DFT results

Crystal & Theory & r_min(Ge–Ge) [Å] \\
\hline
Σ3 (112)[1-10] symmetric tilt grain boundary in diamond-cubic Ge & r2SCAN meta-GGA & 2.40 \\